Simulation summary

According to RPBE, aluminum substituted for silicon at the (111) twin boundary in MnP-structured NiSi (one impurity atom per 1.14 nm²) (remark: not checked against measurements; the cut leaves faces that lie above the crystal's plain ones) has a Rice-Wang strengthening energy per solute atom (positive = strengthening, negative = embrittling), solute in its most stable site on either fracture surface of -0.22 eV.

At the DFT-PBEsol level, sulfur at the coincidence-lattice interface of ruthenium (0001) with the nitrogen-terminated (111) face of TiN (one impurity atom per 1.01 nm², near-coincidence match of 16:13 surface cells, in-plane rotation 13.9°, misfit accommodated by straining TiN 0.3% and 0.3%) (remark: the same calculation in r2SCAN missed its lab check; an idealized interface, with no sites tried inside the TiN) shows a Rice-Wang change in cleavage work per impurity atom (negative when embrittling), impurity left on the TiN side of the cleaved interface of -0.38 eV.

At the DFT-PBEsol level, Cu substituting for Sc at the coincidence interface of Al3Sc(111) with Ru(0001) (one solute atom per 0.87 nm², matched at 3:13 surface cells, rotated by 16.1°, Ru strained by 2.7% and 2.7%) (remark: the same calculation in r2SCAN missed its lab check; an idealized interface, with no sites tried inside the Ru; the conductor would break within itself first) shows a Rice-Wang change in cleavage work per impurity atom (negative when embrittling), impurity left on the Al$_3$Sc side of the cleaved interface of 0.90 eV.

According to DFT-PBEsol, W substituting for Cu at the (211) twin boundary in θ-CuAl$_2$ (one impurity atom per 0.74 nm²) (remark: not checked against measurements; may depend strongly on the coverage) has a ΔW$_{sep}$ per solute atom (Rice-Wang), as-cleaved solute site, negative for embrittlement of 0.21 eV.